First-principles data

r²SCAN+rVV10 gives the N_S substitution with a neighbouring V_S on the far side of free-standing 1L 2H-MoS2 a ground-state charge for electron chemical potential at midgap of 0.00 e. HSE gives an adatom of In on free-standing monolayer 2H-MoSe2 a ground-state charge for electron chemical potential at midgap of 1 e, a most positive stable charge state of 1 e and a smallest stable q (signed) of 0.00 e.